Crystal  Case  Method  Remark  Common logarithm of the fraction of sites occupied by the intact molecule at equilibrium at 250 °C, disregarding reactions
methylated amorphous SiO2 (a model of SiOCH), with 2.8 Si-CH3 and 1.4 OH per nm²  1-hexyne adsorbed, 1.45 nm² cell, gas at 10 Pa  transition-state theory on optB88-vdW//r2SCAN+rVV10  not checked against measurements; one patch of a glass that a learned potential made; the slab may have a lower form  -4.4
amorphous Si₃N₄, surface groups: 4.3 NH₂/nm² + 4.3 NH/nm²  WF6 adsorbed, 1.16 nm² cell, gas at 10 Pa  transition-state theory on HSE06-D3(BJ)//r2SCAN+rVV10  not checked against measurements; one patch of a glass that a learned potential made; the adsorbed molecule has a nearly broken bond; the slab has a lower form  -3.9